Computed values

clean (0001)-oriented α-Al₂O₃ slab, ligand transfer O* + NbCl5 → O-NbCl4* + Cl*, which hands Cl to a top Al atom (originally bonded to 3 O), 1.37 nm^2 surface supercell by r2SCAN+rVV10 -> d_Cl-Al (new bond, product) 2.14 Å, d_Nb-O (new bond, product) 2.23 Å
amorphous form of AlF₃, ligand transfer F* + SiCl4 → Cl* + SiFCl3, which hands Cl to a top Al atom (originally bonded to 5 F), 1.39 nm^2 surface supercell by r2SCAN+rVV10 (remark: one site of one small amorphous model) -> d_Cl-Al (new bond, product) 2.08 Å